Simulation summary

a shorted capacitor of wurtzite Al0.67Sc0.33N (0001) between Ru(0001) electrodes, 8 cation planes thick, ordered alloy with zigzag chains of the rarer cation, hcp Ru strained to fit the film, abrupt single-domain model, with 1/3 N added for each outermost cation at its top interface, polarized away from the top interface, at the interface that the polarization points away from by r2SCAN+rVV10 (remark: not checked against measurements) -> areal density of N-N bonds 1.2 per nm², shortest length of N-N bonds 1.39 Å, mean length of N-N bonds 1.39 Å